{"compound": "Sn3PtSe8", "space_group": "P2/m", "system": "neutral Pt interstitial, 24-atom cell, from the pure elements", "method": "optB88-vdW", "formation energy [eV]": 0.90}
{"compound": "TaWSSe3", "space_group": "P3m1", "system": "neutral Se-on-S antisite, 24-atom cell, from the pure elements", "method": "PBE+D3(BJ)", "formation energy [eV]": 0.45}
{"compound": "SnSi5C4Ge2", "space_group": "P1", "system": "neutral Ge vacancy (next to 4 Si), 24-atom cell, from the pure elements", "method": "rev-vdW-DF2", "formation energy [eV]": 0.23}
{"compound": "dipotassium tetrachloroplatinate", "space_group": "P4/mmm", "system": "neutral Cl monovacancy (VCl), 28-atom cell, from the pure elements", "method": "PBEsol", "formation energy [eV]": 3.02}
{"compound": "ordered In₀.₄Ga₀.₆As", "space_group": "Cm", "system": "neutral As monovacancy (VAs) (site 2 of 5), 40-atom cell, from the pure elements", "method": "r²SCAN+D3(BJ)", "remark": "doubtful: it includes the strain energy of another functional's geometry", "formation energy [eV]": 2.60}
{"compound": "Ti₃CN₂", "space_group": "P3̄m1", "system": "neutral Ti monovacancy (VTi) (next to 6 N), 24-atom cell, from the pure elements", "method": "PBE", "formation energy [eV]": 3.96}
{"compound": "willemite-II trisilicon tetranitride", "system": "neutral H at an interstitial site (Hᵢ), 28-atom cell, N-rich", "method": "PBE+D3(BJ)", "remark": "doubtful: it includes the strain energy of another functional's geometry", "formation energy [eV]": 3.15}
{"compound": "NbWSe₄", "space_group": "P6̄m2", "system": "neutral W monovacancy (VW), 24-atom cell, from the pure elements", "method": "LDA", "remark": "doubtful: it includes the strain energy of another functional's geometry", "formation energy [eV]": 4.52}
{"compound": "In₂GaAl₂N₅", "space_group": "R3m", "system": "neutral Al antisite on the In site (AlIn) (site 1 of 2), 30-atom cell, from the pure elements", "method": "SevenNet-0+D3(BJ) (machine-learned potential)", "formation energy [eV]": -3.37}
{"compound": "melilite-type Ba₂ZnGe₂O₇", "system": "neutral interstitial Ge (Geᵢ), 24-atom cell, from the pure elements", "method": "LDA", "remark": "doubtful: it includes the strain energy of another functional's geometry", "formation energy [eV]": 2.56}
{"compound": "WSe2", "system": "neutral W vacancy in a sheet, 36-atom cell, Se-rich", "method": "PET-OMat-S (machine-learned potential)", "formation energy [eV]": 2.42}
{"compound": "carborundum", "space_group": "Imm2", "system": "neutral Si monovacancy (VSi), under +2.25% of biaxial strain in the (110) plane, 32-atom cell, Si-rich", "method": "WC", "remark": "doubtful: it includes the strain energy of another functional's geometry", "formation energy [eV]": 7.93}